{"formula": "rhombohedral graphite (carbon)", "case": "S_C center, 1 out of 64", "xc": "r²SCAN+rVV10", "computed largest gap near E_F [eV]": 0.253, "computed HOMO-LUMO energy gap ΔE_HL [eV]": 0.253, "expt.": "undoped C (diamond, Fd-3m): band gap 5.4 eV (300 K)"}
{"formula": "dimagnesium tricarbide", "sg": "No. 12", "xc": "DD-r²SCANH", "computed largest gap near E_F [eV]": 2.671, "computed HOMO-LUMO energy gap ΔE_HL [eV]": 2.671}